tetragonal Mn₆CoPt (space group No. 123), Co-site Fe (Fe_Co), on 1 of 4 sublattice sites by EV93 -> density of states N(E) averaged over approximately E_F ± 0.4 eV 1.341 states/eV per atom, electron spin polarization in an energy window around E_F 10.67 %, total magnetic moment per cell 16.14 μ_B, largest single-site spin moment (m_max) 2.148 μ_B
La2Ir4Sn3Ge (space group P-4m2), neutral Ir interstitial, 30-atom cell by r2SCAN+SOC -> density of states N(E) averaged over approximately E_F ± 0.4 eV 0.477 states/eV per atom
rhombohedral LaYSeS (space group No. 160), Y-site In (In_Y), on 1 of 7 sublattice sites by DFT (PBEsol) -> density of states N(E) averaged over approximately E_F ± 0.4 eV 0.454 states/eV per atom
Zr5TiPd10 (space group I4mm) by DFT (r2SCAN) -> density of states N(E) averaged over approximately E_F ± 0.4 eV 0.579 states/eV per atom
Zn2V3MnO8 (space group C2/m) by DFT (r2SCAN) -> density of states N(E) averaged over approximately E_F ± 0.4 eV 0.214 states/eV per atom, electron spin polarization in an energy window around E_F -14.36 %, largest single-site spin moment (m_max) 3.398 μ_B
MnCo3Al4 (space group P4/mmm), neutral Al vacancy (14-fold site), 32-atom cell by DFT (PBEsol) -> density of states N(E) averaged over approximately E_F ± 0.4 eV 0.519 states/eV per atom, electron spin polarization in an energy window around E_F -17.37 %, total magnetic moment per cell 8.811 μ_B, largest single-site spin moment (m_max) 2.288 μ_B
Mg2Au3Ag4 (space group C2/m), neutral Ag vacancy (next to 4 Ag, 4 Au and 4 Mg), 36-atom cell by hybrid DFT (HSE06) -> density of states N(E) averaged over approximately E_F ± 0.4 eV 0.249 states/eV per atom
tetragonal MgPt₆Sn (space group No. 123), neutral Sn vacancy (V_Sn), supercell of 32 atoms by optB88-vdW -> density of states N(E) averaged over approximately E_F ± 0.4 eV 0.722 states/eV per atom
Mn (space group Fm-3m), Zn substituting for Mn, 1 in 27 by HSE03 -> density of states N(E) averaged over approximately E_F ± 0.4 eV 0.723 states/eV per atom
hexagonal Mg₂Rh (space group No. 189), Mg-site Li (Li_Mg) (12-fold site), on 1 of 18 sublattice sites by DFT (r2SCAN) -> density of states N(E) averaged over approximately E_F ± 0.4 eV 0.333 states/eV per atom
SrCu3O4 (space group Pm-3n) by BEEF-vdW -> density of states N(E) averaged over approximately E_F ± 0.4 eV 0.445 states/eV per atom
Ba2IrAgN (space group P4/mmm), B substituting for N, 1 in 6 by DFT (r2SCAN) -> density of states N(E) averaged over approximately E_F ± 0.4 eV 0.383 states/eV per atom
monoclinic ZrFe₅Ga₇ (space group No. 5), neutral Ga vacancy (V_Ga) (next to 6 Fe, 7 Ga and 1 Zr), supercell of 26 atoms by hybrid DFT (HSE06) -> density of states N(E) averaged over approximately E_F ± 0.4 eV 0.303 states/eV per atom, electron spin polarization in an energy window around E_F -12.58 %, total magnetic moment per cell 24.45 μ_B, largest single-site spin moment (m_max) 2.992 μ_B
cubic Ti₆AlSnC₂ (space group No. 225) by hybrid DFT (HSE06) -> density of states N(E) averaged over approximately E_F ± 0.4 eV 0.541 states/eV per atom, G_VRH 88.35 GPa, Young's modulus E in the Hill approximation 226.0 GPa, Γ-point frequency of the computational cell's topmost phonon branch 674.4 cm^-1, ΔE_mix vs. Pm-3m Ti₃AlC and Pm-3m Ti₃SnC -6.836 meV atom⁻¹, ν (Hill average) 0.279
cubic Cu₇Sn (space group No. 225), Sn-site Bi (Bi_Sn), on 1 of 4 sublattice sites by r2SCAN-L -> density of states N(E) averaged over approximately E_F ± 0.4 eV 0.304 states/eV per atom
triclinic NiV₂S₄ (space group No. 2), vanadium-site Cd (Cd_V), on 1 of 10 sublattice sites by r2SCAN-L -> density of states N(E) averaged over approximately E_F ± 0.4 eV 0.718 states/eV per atom
D03 Cu₃Al, Cu-site vanadium (next to 4 Al and 4 Cu), on 1 of 24 sublattice sites by r2SCAN+D3(BJ)-ATM -> density of states N(E) averaged over approximately E_F ± 0.4 eV 0.282 states/eV per atom, electron spin polarization in an energy window around E_F -9.18 %, total magnetic moment per cell 2.962 μ_B, largest single-site spin moment (m_max) 2.257 μ_B
cubic Y₂CoZn (space group No. 225) by SG4 -> density of states N(E) averaged over approximately E_F ± 0.4 eV 0.734 states/eV per atom
CdI2-type titanium ditelluride, Ti-site Co (Co_Ti), on 1 of 9 sublattice sites by DFT (r2SCAN) -> density of states N(E) averaged over approximately E_F ± 0.4 eV 0.430 states/eV per atom
HfZrAsP (space group P63mc), Nb substituting for Zr, 1 in 8 by HISS -> density of states N(E) averaged over approximately E_F ± 0.4 eV 0.212 states/eV per atom
trigonal Ta₂Ru (space group No. 164) by hybrid DFT (HSE06) -> density of states N(E) averaged over approximately E_F ± 0.4 eV 0.279 states/eV per atom
hexagonal LaScCu₄ (space group No. 191), neutral H in an interstitial position (Hᵢ), supercell of 24 atoms by hybrid DFT (HSE06) -> density of states N(E) averaged over approximately E_F ± 0.4 eV 0.559 states/eV per atom
monoclinic MoReS₄ (space group No. 12) by GAM -> density of states N(E) averaged over approximately E_F ± 0.4 eV 0.454 states/eV per atom
cubic YRhPdIn (space group No. 216), neutral In on the Rh site (In_Rh), supercell of 32 atoms by hybrid DFT (HSE06) -> density of states N(E) averaged over approximately E_F ± 0.4 eV 0.448 states/eV per atom